Computed values

DFT-r2SCAN gives Ag1 Sc1 Te3 Zn1 (R3m) a G of 20 GPa and a Young's modulus of elasticity of 52 GPa.
Boltzmann equation in the hybrid HSE06 gives full-Heusler Fe₂TiGe (Fm3̄m) (temperature: 300) an average lattice thermal conductivity at room temperature (HSE06) of 49.3 W m-1 K-1, a lowest directional lattice thermal conductivity at room temperature from the Boltzmann transport equation with HSE06 of 49.31 W m-1 K-1, an anisotropy factor κ_lat(max)/κ_lat(min) at room temperature from the BTE with the HSE06 hybrid functional of 1.00, a mean ratio of phonon linewidth to phonon frequency at room temperature from the Boltzmann equation with HSE06 force constants of 0.13 % and a coherence (tunnelling) conductivity normalised to total κL at room temperature (HSE06 + BTE) of 0.27 %.
Boltzmann equation in r2SCAN+U predicts that Cu1 Mg1 O8 S2 (P2₁/c) (remark: without scattering by spins) has a ratio of maximum to minimum directional lattice thermal conductivity at room temperature from the Boltzmann transport equation with r2SCAN+U of 1.63, a lattice thermal conductivity along the least conductive direction at room temperature (r2SCAN+U) of 2.80 W m-1 K-1 and an average lattice thermal conductivity at room temperature from the Boltzmann transport equation with r2SCAN+U of 3.96 W m-1 K-1.
DFT-HSE06 predicts that Ca1 Pb4 Se5 (I4/m) has a calculated smallest direct gap of 1.50 eV.
DFT-r2SCAN gives the (130) facet of Be1 Si3 V2 (C222₁) a WF of 4.29 eV.
DFT-HSE06 gives Ba3Sc2IrO9 (P-3m1) a formation energy from the elements of -2.66 eV/atom.
Boltzmann equation in PET-MAD, on a structure that the potential relaxed and DFT didn't predicts that Be1 Mg1 Se2 (I4̄2d) (temperature: 300) has a coherence (tunnelling) conductivity normalised to total κL at room temperature (BTE, MLIP force constants) of 0.78 %, a 4-phonon scattering normalised by total scattering for heat-transporting modes at room temperature (phonon Boltzmann equation, MLFF) of 7.8 %, a phonon MFP at 50% of cumulative κL at room temperature from the Boltzmann transport equation with an MLIP of 118.5 nm, a lattice thermal conductivity along the a axis at room temperature from the Boltzmann transport equation with a machine learning interatomic potential of 21.13 W m-1 K-1, a κL along b at room temperature (BTE, MLIP) of 21.13 W m-1 K-1 and a c-axis lattice thermal conductivity at room temperature from the Boltzmann transport equation with a machine-learned potential of 18.30 W m-1 K-1.
DFT-r2SCAN gives the (211) facet of Ac1 Ga1 O6 Sr1 Ti1 (F4̄3m) a surface energy γ of 1.41 J/m2.
DFT-r2SCAN predicts that TiRu2O6 (P21/c) has a G of 105 GPa and a Young's modulus of elasticity of 276 GPa.
DFT-r2SCAN gives yttrium monoantimonide (P6̄m2) a volumetric mass density of 5.67 g/cm3, an E_compound − E_competing phases of 266 meV atom⁻¹ and a density of states at the Fermi energy of 0.06 per eV per atom. As measured, YSb (Fm-3m) has a density of 5.97 g/cm³ (298 K).
DFT-r2SCAN gives the (0001) facet of scandium oxysulphide (P3̄m1) a surface energy γ of 1.01 J/m2.
r2SCAN+rVV10 gives Ga6GeAs4Se5 (C2) a mean atomic volume of 24.1 Å3/atom.
DFT-HSE06 gives Pt1 S1 Si1 (Pbca) a calculated band gap of 1.84 eV.
DFT-r2SCAN predicts that Li2 Mn2 N3 (C2/m) has a volumetric mass density of 3.74 g/cm3, an E_compound − E_competing phases of 79 meV atom⁻¹, a cohesive energy of the solid of 3.97 eV/atom and a density of states at the Fermi energy of 0.18 per eV per atom.
DFT-r2SCAN gives La1 Pt1 (Cmcm) a B0 of 89 GPa.
r2SCAN+U gives Mg1 O3 V1 (P1̄) a formation energy from the elements of -2.73 eV/atom.
DFT-r2SCAN gives the (112) facet of Ge1 Ta3 (Cmcm) a surface energy γ of 2.40 J/m2.
DFT-r2SCAN gives Zr5Zn4 (I4/mmm) a B0 of 111 GPa.
DFT-r2SCAN gives C2 N1 Ti4 (Cmmm) a total magnetic moment per atom of 0.00 Bohr magnetons per atom.
phonons alone in r2SCAN, at 300 K predicts that Ni1 Rh2 Y3 (P3̄m1) (spin-orbit: if heavy) has an intrinsic (phonon-limited) resistivity ρ at room temperature of 8.14 uOhm cm and an electron MFP at room temperature (r²SCAN, incl. SOC correction if any) of 15.6 nm.
DFT-r2SCAN gives Fe1 Ni1 Pt2 (P4/mmm) a volumetric mass density of 15.50 g/cm3, a cohesive energy of the solid of 5.40 eV/atom and a density of states at the Fermi energy of 0.977 per eV per atom. Experimentally, it has a density of 15.39 g/cm³ (ferronickelplatinum).
r2SCAN+rVV10 predicts that B1 Hf3 Se2 (P6₃/mmc) has a total magnetic moment per atom of 0.00 Bohr magnetons per atom.
r2SCAN+rVV10 predicts that Bi1 Hg1 Na1 Sr1 (P4₂/mmc) has a volumetric mass density of 7.14 g/cm3, an E_compound − E_competing phases of 20 meV atom⁻¹ and a cohesive energy of the solid of 2.28 eV/atom.
DFT-r2SCAN predicts that Li3MgHf12N16 (Amm2) has a B0 of 249 GPa.